DFT results

r2SCAN ΔSCF on r2SCAN+rVV10 geometries run on (0001) face of wurtzite-structure ZnO after hydroxylation, carrying 5.6 OH bridges per nm², surface Zn atom (bonded to 3 O, and to N of the adsorbate; 1.3 Å below the adsorbate-free surface's top heavy atom; one of 3 alike) beside the adsorbed product of the step OH* + N2H4 → NHNH2* + H2O, adsorbate coverage of 0.92 per nm² (remark: the slab has an unscreened polarization field; the product may have lower forms) finished: screening component of the substrate-referenced zinc 2p3/2 binding-energy shift = 0.06 eV